Calculations on the etch step (*Si)3SiH + Br2(g) → (*Si)2SiHBr + *SiBr (Br2 breaking the Si-Si back bond) on (111) surface of silicon with one H atop every top-layer Si atom (periodic surface cell, 1.15 nm² in area) with r²SCAN+rVV10 (remark: a ligand bridges two atoms, which the equation doesn't show; other bonds change too) yield a zero-point correction to ΔE$_r$, infinitely separated reactants to product of 0.02 eV.
Calculations on the etch step *Hf + *OH + HCl(g) + H2O(g) → *Hf-Cl + H2O(g) + H2O(g) (HCl turning OH into H2O, with H2O as the proton's relay) on aminated monoclinic-phase HfO$_2$(001) whose surface holds 3.8 bridging NH$_2$ and 3.8 bridging OH per nm² (periodic surface cell, 1.06 nm² in area) with r²SCAN+rVV10 (remark: other bonds change too; the surface is metastable, as it has a lower form) yield a change in zero-point energy from the separated reactants to the separated products of 0.03 eV.
Calculations on the reaction Al-O + HCl → Al-Cl + H-O of one molecule with one Al-O bond in Al$_2$O$_3$ glass (one bond chosen for a low-lying TS, d(Al–O) = 1.77 Å, ∠Al–O–Al = 91° and 138° from this bond, 4 O on the attacked Al, 3 Al on the leaving O) with r²SCAN+rVV10 (remark: a learned potential made the glass; other bonds change too; the molecule falls apart with next to no barrier; the attacked bond doesn't fully break) yield a zero-point energy correction to the reaction energy (relative to the free gas and the empty glass) of 0.15 eV.
With r²SCAN+rVV10, we obtain for the reaction BH3(g) → BH2* + H* (dissociative adsorption; BH2 goes to the Ge atom and H to the Si atom) at the two atoms of one dimer (bare Ge and bare Si) on unpassivated, adsorbate-free Ge(001) surface, 2×1 (slab model with a 2.56 nm² lateral cell) (remark: other bonds change too) a change in the product's energy relative to the separated reactants on including ZPE of 0.07 eV.